Crystal & System & Method & Remark & Gibbs free energy of the reactant complex relative to the separated reactants at 25 °C [kJ/mol] & Free energy barrier to Hf–O bond breaking measured from the isolated reactants at 25 °C [kJ/mol] & Product-complex free energy at 25 °C, referenced to the free reactants [kJ/mol] \\
\hline
hydrolysis of the Hf–O bond in the HfO2 cluster model Hf(OH)3-OHf(OH)3 by H2O in aqueous solution & hydrolytic cleavage in neat water with 2 additional explicit waters & r²SCAN-D4/SMD//B3LYP-D4 & this method missed its lab check; includes the metal's uptake of water; the metal may hold too few waters; forms with a further bridge, which can be much lower, were left out & -79.4 & -33.1 & -34.3 \\